Computed values

crystal & symmetry & case & theory & remark & result \\
\hline
hexagonal BSi2Ti6 & No. 189 & - & DFT-r2SCAN & - & density of states within about 0.2 eV of the Fermi energy 0.616 states/eV per atom \\
monoclinic HfTe4Ti & No. 10 & - & DFT (LDA) & - & density of states within about 0.2 eV of the Fermi energy 0.415 states/eV per atom \\
CoNiCuSn2 & P3m1 & - & OFR2 & - & density of states within about 0.2 eV of the Fermi energy 0.566 states/eV per atom \\
cubic GeIrMo & No. 216 & - & DFT-r2SCAN & - & density of states within about 0.2 eV of the Fermi energy 0.779 states/eV per atom; avg. Fermi velocity vF 3.606 10⁵ m/s; ħω_p (directional average) 4.564 eV; (ρλ)_avg over directions 9.614 10⁻¹⁶ Ω m² \\
Hf4AgCu & P4/mmm & - & TPSS & - & density of states within about 0.2 eV of the Fermi energy 0.521 states/eV per atom \\
rhombohedral C2NbSi & No. 160 & - & DFT (LDA) & - & density of states within about 0.2 eV of the Fermi energy 0.471 states/eV per atom; avg. Fermi velocity vF 3.301 10⁵ m/s \\
cubic CrMoV2 & No. 225 & - & DFT (LDA) & - & density of states within about 0.2 eV of the Fermi energy 0.730 states/eV per atom; avg. Fermi velocity vF 5.785 10⁵ m/s \\
rhombohedral Ga2InSe2 & No. 160 & - & DFT-HSE06 & - & density of states within about 0.2 eV of the Fermi energy 0.192 states/eV per atom \\
orthorhombic AuB2Ir2Sc & No. 65 & - & optB86b-vdW & - & density of states within about 0.2 eV of the Fermi energy 0.412 states/eV per atom \\
cubic HfInNiRh & No. 216 & - & DFT-PBEsol & - & density of states within about 0.2 eV of the Fermi energy 0.667 states/eV per atom; avg. Fermi velocity vF 4.179 10⁵ m/s; Voigt–Reuss–Hill shear modulus 46.43 GPa; Hill-averaged Young's modulus 128.1 GPa; single-crystal elastic constant C11 203.4 GPa; single-crystal elastic constant C12 163.3 GPa \\
Hf2RhAg3 & P4mm & - & r2SCAN-L & - & density of states within about 0.2 eV of the Fermi energy 0.603 states/eV per atom \\
tetragonal AsS3Y4 & No. 139 & at the lattice parameters of Y4SbS3 & DFT-PBEsol & - & density of states within about 0.2 eV of the Fermi energy 0.424 states/eV per atom \\
rhombohedral Au2CuSn & No. 160 & -1.5% isotropic strain within the (10-10) plane & r2SCAN+D3(BJ)-ATM & - & density of states within about 0.2 eV of the Fermi energy 0.324 states/eV per atom; avg. Fermi velocity vF 9.984 10⁵ m/s; mean in-plane stress σ∥ (positive = tensile) -0.128 GPa \\
tetragonal AlIr2YZr & No. 119 & uniaxial strain ∥ [001]: +2.4% & DFT-HSE06 & - & density of states within about 0.2 eV of the Fermi energy 0.536 states/eV per atom; uniaxial stress (tension positive) 3.346 GPa \\
tetragonal Pd5Ti3 & No. 123 & -1.5% isotropic strain within the (001) plane & HISS & - & density of states within about 0.2 eV of the Fermi energy 0.391 states/eV per atom; strain energy 5.632 meV per atom; mean in-plane stress σ∥ (positive = tensile) -4.013 GPa \\
tetragonal La2Mg2Pd & No. 139 & +3% isotropic strain within the (001) plane & DFT (LDA) & doubtful & density of states within about 0.2 eV of the Fermi energy 0.895 states/eV per atom \\
trigonal CCrTa & No. 156 & - & WC & - & density of states within about 0.2 eV of the Fermi energy 0.445 states/eV per atom; avg. Fermi velocity vF 3.861 10⁵ m/s \\
cubic FeOZr3 & No. 221 & - & DFT (LDA) & not the ground state & density of states within about 0.2 eV of the Fermi energy 1.122 states/eV per atom; spin polarisation in the vicinity of the Fermi level -27.25 %; max. atomic spin moment ms 2.465 μB \\
tetragonal AgCu5 & No. 123 & under an applied pressure of 10 GPa & HISS & - & density of states within about 0.2 eV of the Fermi energy 0.209 states/eV per atom \\
Ti2WIn & P4/mmm & +3% uniaxial strain along [110], other dimensions held & MS2 & - & density of states within about 0.2 eV of the Fermi energy 0.620 states/eV per atom; avg. Fermi velocity vF 3.455 10⁵ m/s \\
TaVNi6 & Cmmm & +3% uniaxial strain along [100] & LDA (VWN) & - & density of states within about 0.2 eV of the Fermi energy 0.568 states/eV per atom \\
orthorhombic Ba2Bi3 & No. 71 & - & DFT (LDA) & - & density of states within about 0.2 eV of the Fermi energy 0.478 states/eV per atom \\
tetragonal BaCaMg & No. 107 & +1% isotropic strain within the (110) plane & r2SCAN+D3(BJ)-ATM & - & density of states within about 0.2 eV of the Fermi energy 1.051 states/eV per atom; avg. Fermi velocity vF 3.388 10⁵ m/s; strain energy 1.140 meV per atom; mean in-plane stress σ∥ (positive = tensile) 0.397 GPa \\
tetragonal InLaN4Sc2 & No. 123 & - & DFT-HSE06 & - & density of states within about 0.2 eV of the Fermi energy 0.048 states/eV per atom \\
tetragonal CLu4S3 & No. 139 & - & DFT-PBEsol & - & density of states within about 0.2 eV of the Fermi energy 0.272 states/eV per atom; Voigt–Reuss–Hill shear modulus 78.15 GPa; Hill-averaged Young's modulus 190.2 GPa; single-crystal elastic constant C11 291.8 GPa; single-crystal elastic constant C12 28.48 GPa; single-crystal elastic constant C13 29.50 GPa \\
ZrNi2Ag3 & P6/mmm & - & DFT-HSE06 & - & density of states within about 0.2 eV of the Fermi energy 0.453 states/eV per atom \\
monoclinic NiPdTe4 & No. 10 & +4.5% shear, axes [001] and [010] & r2SCAN+D3(BJ) & - & density of states within about 0.2 eV of the Fermi energy 0.462 states/eV per atom; strain energy 6.533 meV per atom; τ 2.039 GPa \\
tetragonal Rh3TiZr2 & No. 123 & - & DFT-r2SCAN & - & density of states within about 0.2 eV of the Fermi energy 0.921 states/eV per atom; ħω_p (directional average) 3.949 eV; ħω_p,ab 4.484 eV; Drude ħω_p (c-axis component) 2.562 eV; (ρλ)_avg over directions 11.75 10⁻¹⁶ Ω m²; ρλ figure of merit for basal-plane transport 9.426 10⁻¹⁶ Ω m² \\
trigonal OZr2 & No. 164 & - & vdW-DF2 & - & density of states within about 0.2 eV of the Fermi energy 0.305 states/eV per atom; avg. Fermi velocity vF 5.331 10⁵ m/s \\
cubic AlLiMoOs & No. 216 & -1.2% isotropic strain within the (001) plane & DFT (LDA) & - & density of states within about 0.2 eV of the Fermi energy 0.130 states/eV per atom; strain energy 3.342 meV per atom; mean in-plane stress σ∥ (positive = tensile) -3.255 GPa \\
trigonal O6PbRu2 & No. 162 & at the lattice parameters of PbMn2O6 & DFT-r2SCAN & - & density of states within about 0.2 eV of the Fermi energy 0.633 states/eV per atom \\
tetragonal Cu2PS4 & No. 121 & (001)-plane biaxial strain: +2.4%, cell clamped out of plane & DFT (LDA) & - & density of states within about 0.2 eV of the Fermi energy 0.920 states/eV per atom \\